Computed values

r2SCAN gives Cu2Ga (space group P-62m, #189) a real part of the dielectric function at 633 nm of -7.2 and an imaginary part of the relative permittivity at 633 nm of 18.
r2SCAN gives Fe6RhPd (space group Cmmm) a real part of the dielectric function at 633 nm of -6.4 and an imaginary part of the relative permittivity at 633 nm of 20.
r2SCAN predicts that LaScAg2Sn2 (space group P3m1, #156) has a real part of the dielectric function at 633 nm of 2.2 and an imaginary part of the relative permittivity at 633 nm of 21.
r2SCAN predicts that Ti5Sn2N3 (space group R-3m) has a real part of the dielectric function at 633 nm of -2.8 and an imaginary part of the relative permittivity at 633 nm of 19.
r2SCAN predicts that Y2Ni3ZnGa4 (space group P-4m2, #115) has a real part of the dielectric function at 633 nm of -8.0 and an imaginary part of the relative permittivity at 633 nm of 12.
r2SCAN predicts that PtCuZnAl (space group F-43m, #216) has a real part of the dielectric function at 633 nm of -11 and an imaginary part of the relative permittivity at 633 nm of 2.5.
r2SCAN+rVV10 gives La6AuAs5 (space group C2/m, #12) a real part of the dielectric function at 633 nm of 9.8 and an imaginary part of the relative permittivity at 633 nm of 13.
r2SCAN predicts that BaPtGe (space group Pnma, #62) has a real part of the dielectric function at 633 nm of -1.5 and an imaginary part of the relative permittivity at 633 nm of 13.
r2SCAN gives CaCrAs2 (space group R-3m, #166) a real part of the dielectric function at 633 nm of 9.3 and an imaginary part of the relative permittivity at 633 nm of 9.6.
r2SCAN predicts that Ni2CuAgN (space group P4/mmm, #123) has a real part of the dielectric function at 633 nm of 5.7 and an imaginary part of the relative permittivity at 633 nm of 14.
r2SCAN predicts that Ta6Nb5Rh (space group Immm, #71) has a real part of the dielectric function at 633 nm of -7.2 and an imaginary part of the relative permittivity at 633 nm of 21.
r2SCAN gives Ti5In2C3 (space group R-3m) a real part of the dielectric function at 633 nm of 5.8 and an imaginary part of the relative permittivity at 633 nm of 21.
r2SCAN gives Pd5PtAs (space group P4/mmm, #123) a real part of the dielectric function at 633 nm of -6.5 and an imaginary part of the relative permittivity at 633 nm of 19.
r2SCAN predicts that Gd2ThMg (space group P4/mmm, #123) has a real part of the dielectric function at 633 nm of -6.9 and an imaginary part of the relative permittivity at 633 nm of 23.
r2SCAN gives Ca4MgIn3 (space group R-3m, #166) a real part of the dielectric function at 633 nm of -3.7 and an imaginary part of the relative permittivity at 633 nm of 13.
r2SCAN predicts that Zr4PdSn (space group P4/mcc, #124) has a real part of the dielectric function at 633 nm of -2.8 and an imaginary part of the relative permittivity at 633 nm of 20.
r2SCAN+U gives MnAlO4 (space group I41md, #109) a real part of the dielectric function at 633 nm of 5.7 and an imaginary part of the relative permittivity at 633 nm of 2.2.
r2SCAN predicts that Ag2Zn4Al5 (space group Pbam) has a real part of the dielectric function at 633 nm of -37 and an imaginary part of the relative permittivity at 633 nm of 23.
r2SCAN gives Pd2AuSb (space group P4/mmm, #123) a real part of the dielectric function at 633 nm of -8.4 and an imaginary part of the relative permittivity at 633 nm of 21.
r2SCAN gives Hf4CuAu (space group P4/mmm) a real part of the dielectric function at 633 nm of 4.8 and an imaginary part of the relative permittivity at 633 nm of 18.
r2SCAN gives Y3Pd12Bi (space group P4/mmm) a real part of the dielectric function at 633 nm of 9.7 and an imaginary part of the relative permittivity at 633 nm of 20.
r2SCAN predicts that TaCu2Zn3 (space group P4/mmm, #123) has a real part of the dielectric function at 633 nm of -3.2 and an imaginary part of the relative permittivity at 633 nm of 14.
r2SCAN+rVV10 gives In2SnAs3 (space group Imm2, #44) a real part of the dielectric function at 633 nm of 12 and an imaginary part of the relative permittivity at 633 nm of 5.7.
r2SCAN predicts that CaHf4Rh5 (space group P4/mmm, #123) has a real part of the dielectric function at 633 nm of -2.9 and an imaginary part of the relative permittivity at 633 nm of 11.
r2SCAN+U predicts that Sr2FeAlO6 (space group P4/mmm, #123) has a real part of the dielectric function at 633 nm of 3.6 and an imaginary part of the relative permittivity at 633 nm of 3.1.
r2SCAN predicts that Y2RhIn (space group P4/mmm) has a real part of the dielectric function at 633 nm of 0.36 and an imaginary part of the relative permittivity at 633 nm of 14.
r2SCAN gives V6Rh12Zn (space group R-3, #148) a real part of the dielectric function at 633 nm of -9.0 and an imaginary part of the relative permittivity at 633 nm of 49.
r2SCAN+rVV10 gives Sn6TeSe3S2 (space group C2/m, #12) a real part of the dielectric function at 633 nm of 16 and an imaginary part of the relative permittivity at 633 nm of 24.
r2SCAN gives Sr2Pt3 (space group Cmce) a real part of the dielectric function at 633 nm of 3.2 and an imaginary part of the relative permittivity at 633 nm of 12.
r2SCAN gives BaNi3Si2 (space group C2/m) a real part of the dielectric function at 633 nm of -4.9 and an imaginary part of the relative permittivity at 633 nm of 12.
r2SCAN gives NbMo2Si6 (space group C222, #21) a real part of the dielectric function at 633 nm of 22 and an imaginary part of the relative permittivity at 633 nm of 23.
r2SCAN predicts that MgAu4Zn3 (space group P4/mmm) has a real part of the dielectric function at 633 nm of -15 and an imaginary part of the relative permittivity at 633 nm of 16.